DFT results

Calculations on bis(ethylcyclopentadienyl)ruthenium adsorbed on a full inhibitor layer of diethyl disulfide (bound by Et2S2 → 2 C2H5S*; 2.5 per nm²), less one molecule per cell, on bare Ru(0001) (1.57 nm² cell) with transition-state theory on rev-vdW-DF2//r2SCAN+rVV10 (remark: not checked against measurements; with estimated vibrations) yield a kB T² d ln k_des/dT for molecular desorption at 250 °C of 0.85 eV, a log10 k_des (k_des in s⁻¹) for desorption of the intact molecule at 150 °C of 8.1, a log10 k_des (k_des in s⁻¹) for desorption of the intact molecule at 250 °C of 10.0 and a log10 k_des (k_des in s⁻¹) for desorption of the intact molecule at 350 °C of 11.3. Calculations on tetrakis(dimethylamido)zirconium adsorbed on amorphous Si3N4 surface with 4.3 NH2 nm⁻² and 4.3 NH nm⁻² (cell footprint 1.16 nm²) with transition-state theory on r2SCAN+rVV10 (remark: not checked against measurements; one patch of a glass that a learned potential made; the slab has a lower form) yield a kB T² d ln k_des/dT for molecular desorption at 250 °C of 1.11 eV, a log10 of the prefactor of molecular desorption in s⁻¹ at 250 °C of 20.9, a log10 k_des (k_des in s⁻¹) for desorption of the intact molecule at 150 °C of 7.6, a log10 k_des (k_des in s⁻¹) for desorption of the intact molecule at 250 °C of 10.1, a log10 k_des (k_des in s⁻¹) for desorption of the intact molecule at 350 °C of 11.8 and a log10 k_des (k_des in s⁻¹) for desorption of the intact molecule at 450 °C of 13.1. Calculations on Mo(C6H6)2 adsorbed on a full inhibitor layer of acetic acid (bound by AcOH + OH* → C2H3O2* + H2O; 3.4 per nm²), less one molecule per cell, on amorphous SiO2 surface bearing 4.1 OH groups per nm² (cell footprint 1.45 nm²) with transition-state theory on optB88-vdW//r2SCAN+rVV10 (remark: not checked against measurements; a structure isn't fully relaxed; one patch of a glass that a learned potential made; the slab has a lower form; with estimated vibrations) yield a kB T² d ln k_des/dT for molecular desorption at 250 °C of 0.67 eV, a log10 k_des (k_des in s⁻¹) for desorption of the intact molecule at 150 °C of 8.4, a log10 k_des (k_des in s⁻¹) for desorption of the intact molecule at 250 °C of 9.9 and a log10 k_des (k_des in s⁻¹) for desorption of the intact molecule at 350 °C of 11.0. With transition-state theory on r2SCAN+rVV10, we obtain for (dimethylamino)trimethylsilane adsorbed on (110)-oriented W with a (2×1) superstructure of O in threefold hollows (one O per two surface W atoms) (cell footprint 1.13 nm²) (remark: not checked against measurements) a kB T² d ln k_des/dT for molecular desorption at 250 °C of 0.75 eV, a log10 of the prefactor of molecular desorption in s⁻¹ at 250 °C of 17.8, a log10 k_des (k_des in s⁻¹) for desorption of the intact molecule at 150 °C of 8.9, a log10 k_des (k_des in s⁻¹) for desorption of the intact molecule at 250 °C of 10.6, a log10 k_des (k_des in s⁻¹) for desorption of the intact molecule at 350 °C of 11.7 and a log10 k_des (k_des in s⁻¹) for desorption of the intact molecule at 450 °C of 12.5. Calculations on dichlorobis(cyclopentadienyl)hafnium adsorbed on AlN(0001) with θ(NH2) = 0.75 and θ(NH3) = 0.25 per top-layer Al atom (cell footprint 1.00 nm²) with transition-state theory on r2SCAN+rVV10 (remark: not checked against measurements; the polar slab has an unscreened field) yield a kB T² d ln k_des/dT for molecular desorption at 250 °C of 0.64 eV, a log10 of the prefactor of molecular desorption in s⁻¹ at 250 °C of 17.5, a log10 k_des (k_des in s⁻¹) for desorption of the intact molecule at 150 °C of 9.9, a log10 k_des (k_des in s⁻¹) for desorption of the intact molecule at 250 °C of 11.3, a log10 k_des (k_des in s⁻¹) for desorption of the intact molecule at 350 °C of 12.3 and a log10 k_des (k_des in s⁻¹) for desorption of the intact molecule at 450 °C of 13.0. Calculations on MoOCl4 adsorbed on a full inhibitor layer of bis(dimethylamino)dimethylsilane (bound by SiMe2(NMe2)2 + H* → SiC4H12N* + C2H7N; 1.8 per nm²), less one molecule per cell, on amorphous Al2O3 surface bearing 7.2 OH groups per nm² (cell footprint 1.11 nm²) with transition-state theory on rev-vdW-DF2//r2SCAN+rVV10 (remark: not checked against measurements; one patch of a glass that a learned potential made; the slab has a lower form; with estimated vibrations) yield a kB T² d ln k_des/dT for molecular desorption at 400 °C of 0.73 eV, a log10 k_des (k_des in s⁻¹) for desorption of the intact molecule at 250 °C of 10.5, a log10 k_des (k_des in s⁻¹) for desorption of the intact molecule at 400 °C of 12.1 and a log10 k_des (k_des in s⁻¹) for desorption of the intact molecule at 550 °C of 13.1. With transition-state theory on r2SCAN+rVV10, we obtain for bis(tert-butylimido)bis(dimethylamido)molybdenum adsorbed on a full inhibitor layer of (dimethylamino)trimethylsilane (bound by SiMe3(NMe2) → SiC5H14N* + ½ H2; 2.0 per nm²) on clean Mo(110) surface (cell footprint 1.54 nm²) (remark: not checked against measurements; the inhibitors move aside, over an unknown barrier; with estimated vibrations) a kB T² d ln k_des/dT for molecular desorption at 250 °C of 1.18 eV, a log10 of the prefactor of molecular desorption in s⁻¹ at 250 °C of 19.7, a log10 k_des (k_des in s⁻¹) for desorption of the intact molecule at 150 °C of 5.6, a log10 k_des (k_des in s⁻¹) for desorption of the intact molecule at 250 °C of 8.3 and a log10 k_des (k_des in s⁻¹) for desorption of the intact molecule at 350 °C of 10.1. With transition-state theory on r2SCAN+rVV10, we obtain for Mo(CO)6 adsorbed on amorphous MoO3 with 4.1 OH per nm² (a model of molybdenum's native oxide) (1.46 nm² cell) (remark: not checked against measurements; one patch of a glass that a learned potential made) a kB T² d ln k_des/dT for molecular desorption at 250 °C of 0.61 eV, a log10 of the prefactor of molecular desorption in s⁻¹ at 250 °C of 16.9, a log10 k_des (k_des in s⁻¹) for desorption of the intact molecule at 150 °C of 9.7, a log10 k_des (k_des in s⁻¹) for desorption of the intact molecule at 250 °C of 11.1, a log10 k_des (k_des in s⁻¹) for desorption of the intact molecule at 350 °C of 12.0 and a log10 k_des (k_des in s⁻¹) for desorption of the intact molecule at 450 °C of 12.7. With transition-state theory on r2SCAN+rVV10, we obtain for tetrakis(ethylmethylamido)hafnium adsorbed on a full inhibitor layer of butanethiol (bound by BuSH + OH* → C4H9S* + H2O; 3.3 per nm²), less one molecule per cell, on amorphous HfO2 surface bearing 6.7 OH groups per nm² (cell footprint 1.19 nm²) (remark: not checked against measurements; one patch of a glass that a learned potential made; with estimated vibrations) a kB T² d ln k_des/dT for molecular desorption at 250 °C of 1.03 eV, a log10 of the prefactor of molecular desorption in s⁻¹ at 250 °C of 20.4, a log10 k_des (k_des in s⁻¹) for desorption of the intact molecule at 150 °C of 8.2, a log10 k_des (k_des in s⁻¹) for desorption of the intact molecule at 250 °C of 10.5 and a log10 k_des (k_des in s⁻¹) for desorption of the intact molecule at 350 °C of 12.1. Calculations on tricarbonyl(trimethylenemethane)ruthenium adsorbed on a full inhibitor layer of bis(dimethylamino)dimethylsilane (bound by SiMe2(NMe2)2 → SiC4H12N* + C2H6N*; 1.3 per nm²) on bare (001) face of TiSi2 in the C54 structure (Strukturbericht notation) (cell footprint 1.57 nm²) with transition-state theory on r2SCAN+rVV10 (remark: not checked against measurements; the slab has a lower form; with estimated vibrations) yield a kB T² d ln k_des/dT for molecular desorption at 250 °C of 1.11 eV, a log10 of the prefactor of molecular desorption in s⁻¹ at 250 °C of 19.2, a log10 k_des (k_des in s⁻¹) for desorption of the intact molecule at 150 °C of 5.9, a log10 k_des (k_des in s⁻¹) for desorption of the intact molecule at 250 °C of 8.5 and a log10 k_des (k_des in s⁻¹) for desorption of the intact molecule at 350 °C of 10.2. Calculations on bis(cyclopentadienyl)dimethylhafnium adsorbed on clean Cu(111) surface (cell footprint 0.88 nm²) with transition-state theory on optB88-vdW//r2SCAN+rVV10 (remark: not checked against measurements) yield a kB T² d ln k_des/dT for molecular desorption at 250 °C of 0.79 eV, a log10 k_des (k_des in s⁻¹) for desorption of the intact molecule at 150 °C of 7.8, a log10 k_des (k_des in s⁻¹) for desorption of the intact molecule at 250 °C of 9.7, a log10 k_des (k_des in s⁻¹) for desorption of the intact molecule at 350 °C of 10.9 and a log10 k_des (k_des in s⁻¹) for desorption of the intact molecule at 450 °C of 11.7. Calculations on MoOF4 adsorbed on a full inhibitor layer of bis(dimethylamino)dimethylsilane (bound by SiMe2(NMe2)2 → SiC4H12N* + C2H6N*; 1.1 per nm²) on bare TiN(100) (1.78 nm² cell) with transition-state theory on r2SCAN+rVV10 (remark: not checked against measurements; its electronic state is in doubt; with estimated vibrations) yield a kB T² d ln k_des/dT for molecular desorption at 400 °C of 4.94 eV, a log10 of the prefactor of molecular desorption in s⁻¹ at 400 °C of 18.4, a log10 k_des (k_des in s⁻¹) for desorption of the intact molecule at 250 °C of -29.2, a log10 k_des (k_des in s⁻¹) for desorption of the intact molecule at 400 °C of -18.6 and a log10 k_des (k_des in s⁻¹) for desorption of the intact molecule at 550 °C of -11.8.